Calculated properties

amorphous As29Se38Te33; r2SCAN+rVV10 (remark: a learned potential made the glass); density: 4.945 g/cm³; Young's modulus: 15.489 GPa; mean coordination: 2.343; mean bond length: 2.547 Å; formation energy: 0.038 eV/atom
Zr59Ta34Ni7 metallic glass; DFT-r2SCAN (remark: a learned potential made the glass); density: 9.577 g/cm³; mean coordination: 12.383; mean bond length: 3.091 Å; formation energy: 0.112 eV/atom